formula & system & method & remark & result \\
\hline
H–Si(100)(2×1) with one Si–H bond per dimer atom & band of the rock of CH3 bonded to N (mixed with the rock of CH3 bonded to C; the higher in wavenumber of 2 such; one mode per cell) at the reacting site after the step Si-H* + Hf(NEtMe)4 → Si-NEtMe* + HfH(NEtMe)3, 1.2 nm² cell & rev-vdW-DF2 & the product may have lower forms & wave number (harmonic) 1203 cm^-1 \\
α-cristobalite SiO2(101) with 4.9 Si-CH3 per nm² & band of the antisymmetric deformation of CH3 bonded to Si (16 modes per cell), 1.6 nm² cell & rev-vdW-DF2 & such values missed their lab check in r2SCAN+rVV10 & intensity-weighted harmonic frequency ΣI_iω_i/ΣI_i 1393 cm^-1 \\
β-Si3N4(0001) with 6.0 NH2 and 6.0 NH per nm² & band of the antisymmetric N-H stretch of weakly hydrogen-bonded NH2 bonded to Si (4 modes per cell) at the reacting site before the step N-MoF5* + N2H4 → N-MoF4(NHNH2)* + HF (earlier: MoF6 binds at N-H and loses F as HF; one surface proton had also moved), 1.5 nm² cell & r²SCAN+rVV10 & such values missed their lab check in r2SCAN+rVV10 & intensity-weighted harmonic frequency ΣI_iω_i/ΣI_i 3611 cm^-1; harmonic wavenumber after deuteration (H → D) 2661 cm^-1 \\